crystal  symmetry  case  theory  result
YAu2Tl  Fm-3m  -  r2SCAN  theoretical density 13.07 g/cm3; average nearest-neighbour interatomic distance 3.049 Å; a-axis lattice constant 7.041 Å; Tl-site bond length averaged over the 8 nearest neighbours 3.049 Å
As2SSe2  R-3m  +1.5% (0001) biaxial strain  LDA  mean atomic volume 21.0 Å³ per atom